DFT results

a bilayer of GaSe-type Ga2SeTe (Se-Ga-Ga-Te from the bottom) on GaSe-type Ga2SeTe (Te-Ga-Ga-Se from the bottom) in AbbA CbbC stacking (sites lettered from the bottom, anions in capitals) was studied in LDA (remark: not checked against measurements), where its Ev vs. top-surface vacuum level equals -5.056 eV and its conduction band edge Ec relative to the vacuum level on the upper side equals -4.115 eV.
a pair of parallel-oriented MoSi2N4 septuple layers stacked AbBcBbA BcCaCcB from bottom to top (P⊥ = 1 GPa, sites bottom → top, anions uppercase) was studied in r²SCAN+rVV10 (remark: not checked against measurements), where its VB edge position at Γ relative to E_vac on the upper side equals -5.274 eV, its proportion of the valence-band-edge state localised in layer 1 from the bottom equals 93 %, its proportion of the valence-band-edge state localised in layer 2 from the bottom equals 7 %, its conduction band minimum at K relative to the top vacuum level equals -3.551 eV, its contribution of layer 1 from the bottom to the conduction band minimum equals 0.00 % and its contribution of layer 2 from the bottom to the conduction band minimum equals 100 %.